Simulation summary

We ran r²SCAN+D4 on P4S3Br2 in R3m and found that its density is 2.26 g/cm³ and its energy above competing phases is 82 meV/atom.

When AgIn5Se8 in P-42m is calculated with DFT-r2SCAN, the shear modulus is 14 GPa and the Young's modulus is 37 GPa.

We ran PBE0 on Li5Cr8Mo3O19 in P1 and found that its net magnetic moment is 0.1 μB per atom.

When MgC2O4 in P21/c is calculated with GW (G0W0@r²SCAN), the calculated band gap is 7.1 eV.

We ran DFT-HSE06 on Ba2LuWO6 in Fm-3m and found that its calculated least direct gap is 1.22 eV.

We ran DFT-HSE06 on Cs2AuOBr in C2221 and found that its calculated least direct gap is 2.80 eV.

We ran DFT-r2SCAN on MgMo2O7 in R-3 and found that its calculated least direct gap is 4.37 eV.

We ran r²SCAN+rVV10 on KPbCl3 in Pm-3m and found that its density is 3.32 g/cm³, its energy above competing phases is 146 meV/atom and its cohesive energy is 3.24 eV/atom.

When Cs2HgSiTe4 in I-42m is calculated with DFT-HSE06, the calculated band gap is 1.6 eV.

We ran r²SCAN with independent particles and r²SCAN's gap on SrCu2O3 in Cmmm (gap: own, wavelength: 589, thickness: 500) and found that its spread of the onset of absorption between polarisations is 1.19 eV, its absorption coefficient at 589 nm is 27.52 per μm, its limiting solar efficiency of a film 500 nm thick is 23.3 % and its electronic permittivity by independent particles is 8.83.

We ran DFT-HSE06 on TlYSe2 in P-3m1 and found that its formation energy is -1.5 eV per atom.

When EuHCl in R-3m is calculated with DFT-PBE, the largest atomic moment is 6.55 μB, the magnetisation is 1.09 T, the size of the spin polarisation at Fermi level is 100 % and the lead of parallel spins over the best other order is 0.0 meV per magnetic atom.